DFT results

According to DFT (r2SCAN), PdPt<sub>2</sub>Sr (#166) has a resistivity times mean free path along worst axis of 58.7 ×10⁻¹⁶ Ω m².
At the DFT (r2SCAN) level, AcNi<sub>2</sub>PaSi<sub>2</sub> (#164) shows a mean Bader charge (Ac) of 1.60 e, a mean Bader charge (Pa) of 1.65 e, a mean Bader charge (Ni) of -0.73 e and a mean Bader charge (Si) of -0.90 e.
According to DFT (r2SCAN), Al<sub>4</sub>CaLaPd<sub>2</sub> (#38) has an elastic constant (C11) of 121 GPa, an elastic constant (C12) of 65.9 GPa, an elastic constant (C13) of 41.2 GPa, an elastic constant (C22) of 152 GPa, an elastic constant (C23) of 49.9 GPa and an elastic constant (C33) of 78.3 GPa.
At the DFT (r2SCAN) level, O<sub>3</sub>Rb<sub>3</sub>Ru (#63) shows a volume of 22 Å³/atom.